At the PBEsol level, CsRbTe (space group F-43m) shows a shear modulus (Hill average) of 4.71 GPa, a Young's modulus (Hill average) of 12.49 GPa, an elastic constant C11 of 19.35 GPa, an elastic constant C12 of 8.28 GPa and an elastic constant C44 of 4.23 GPa. At the PET-OMat-S (machine-learned potential) level, Ga2SSe2 (space group Imm2) shows a shear modulus (Hill average) of 19.90 GPa, a Young's modulus (Hill average) of 47.32 GPa, a Poisson's ratio (Hill average) of 0.189, a longitudinal speed of sound in a polycrystal of 3.470 km/s, a transverse speed of sound in a polycrystal of 2.149 km/s and an elastic Debye temperature of 240.0 K. According to SevenNet-l3i5 (machine-learned potential), KDyTe2 (space group R-3m) has a shear modulus (Hill average) of 13.98 GPa, a Young's modulus (Hill average) of 35.80 GPa, an elastic constant C11 of 52.57 GPa, an elastic constant C12 of 18.79 GPa, an elastic constant C13 of 17.20 GPa and an elastic constant C33 of 36.78 GPa. According to PET-OMAD-S (machine-learned potential), MgNi2Al (space group P4/mmm) has a shear modulus (Hill average) of 46.79 GPa, a Young's modulus (Hill average) of 124.9 GPa, an elastic constant C11 of 234.9 GPa, an elastic constant C12 of 26.26 GPa, an elastic constant C13 of 116.0 GPa and an elastic constant C33 of 148.3 GPa. At the EAM (force field) level, Ta2Co3Ni (space group R-3m) shows a shear modulus (Hill average) of 70.86 GPa, a Young's modulus (Hill average) of 188.8 GPa, a highest zone-centre vibration of the computed cell of 421.9 cm⁻¹, a Poisson's ratio (Hill average) of 0.332, a longitudinal speed of sound in a polycrystal of 4.696 km/s and a transverse speed of sound in a polycrystal of 2.354 km/s. According to PET-MAD-S 1.6 (machine-learned potential), LaCdSi2 (space group P-3m1) has a shear modulus (Hill average) of 29.29 GPa, a Young's modulus (Hill average) of 77.00 GPa, an elastic constant C11 of 118.3 GPa, an elastic constant C12 of 52.23 GPa, an elastic constant C13 of 45.20 GPa and an elastic constant C33 of 103.5 GPa. At the PET-OMAD-S (machine-learned potential) level, Hf3MoSi2 (space group Cmmm) shows a shear modulus (Hill average) of 55.89 GPa, a Young's modulus (Hill average) of 149.2 GPa, a Poisson's ratio (Hill average) of 0.334, a longitudinal speed of sound in a polycrystal of 4.502 km/s, a transverse speed of sound in a polycrystal of 2.246 km/s and an elastic Debye temperature of 290.8 K. According to PET-MAD-S 1.6 (machine-learned potential), Li2ZnGeTe2Se2 (space group P1) has a shear modulus (Hill average) of 15.01 GPa, a Young's modulus (Hill average) of 39.02 GPa, a Poisson's ratio (Hill average) of 0.300, a longitudinal speed of sound in a polycrystal of 3.441 km/s, a transverse speed of sound in a polycrystal of 1.841 km/s and an elastic Debye temperature of 205.4 K. According to PBEsol, Fr2Na3Cl5 (space group C2/m) has a shear modulus (Hill average) of 8.75 GPa, a Young's modulus (Hill average) of 22.73 GPa, a highest zone-centre vibration of the computed cell of 196.2 cm⁻¹, a Poisson's ratio (Hill average) of 0.299, a longitudinal speed of sound in a polycrystal of 2.837 km/s and a transverse speed of sound in a polycrystal of 1.519 km/s. At the PET-OMAD-S (machine-learned potential) level, Sc4AgAl3 (space group Pmmm) shows a shear modulus (Hill average) of 32.91 GPa, a Young's modulus (Hill average) of 86.30 GPa, a Poisson's ratio (Hill average) of 0.311, a longitudinal speed of sound in a polycrystal of 5.455 km/s, a transverse speed of sound in a polycrystal of 2.857 km/s and an elastic Debye temperature of 356.7 K. At the SevenNet-0 (machine-learned potential) level, ScNaTe2 (space group R3m) shows a shear modulus (Hill average) of 6.31 GPa, a Young's modulus (Hill average) of 17.54 GPa, an elastic constant C11 of 42.25 GPa, an elastic constant C12 of 17.24 GPa, an elastic constant C13 of 16.94 GPa and an elastic constant C33 of 50.42 GPa. At the PBEsol level, Cd4ZnHgSe6 (space group Cm) shows a shear modulus (Hill average) of 16.67 GPa, a Young's modulus (Hill average) of 45.29 GPa, a highest zone-centre vibration of the computed cell of 206.3 cm⁻¹, an energy of mixing from Cd2HgSe3 and Cd2ZnSe3 in the P3m1 structure of -1.292 meV/atom, a Poisson's ratio (Hill average) of 0.358 and a longitudinal speed of sound in a polycrystal of 3.533 km/s. According to PET-OMat-S (machine-learned potential), CaScCuTe3 (space group P2_1/m) has a shear modulus (Hill average) of 13.46 GPa, a Young's modulus (Hill average) of 36.02 GPa, a Poisson's ratio (Hill average) of 0.338, a longitudinal speed of sound in a polycrystal of 3.213 km/s, a transverse speed of sound in a polycrystal of 1.590 km/s and an elastic Debye temperature of 175.8 K. At the PET-OMat-S (machine-learned potential) level, Nb2NiRh3Al6 (space group I4mm) shows a shear modulus (Hill average) of 76.15 GPa, a Young's modulus (Hill average) of 197.8 GPa, a highest zone-centre vibration of the computed cell of 363.2 cm⁻¹, an energy of mixing from NbNi2Al3 and NbRh2Al3 in the P4/mmm structure of 13.25 meV/atom, a Poisson's ratio (Hill average) of 0.298 and a longitudinal speed of sound in a polycrystal of 6.218 km/s. At the HSE06 level, Ru4NiPt3P4 (space group P-43m) shows a shear modulus (Hill average) of 110.2 GPa, a Young's modulus (Hill average) of 290.1 GPa, an elastic constant C11 of 559.1 GPa, an elastic constant C12 of 115.8 GPa, an elastic constant C44 of 66.17 GPa and a Poisson's ratio (Hill average) of 0.317. At the Stillinger-Weber (force field) level, Cd3HgSTe3 (space group R3m) shows a shear modulus (Hill average) of 21.26 GPa, a Young's modulus (Hill average) of 55.35 GPa, an elastic constant C11 of 76.90 GPa, an elastic constant C12 of 32.27 GPa, an elastic constant C13 of 29.77 GPa and an elastic constant C33 of 81.33 GPa.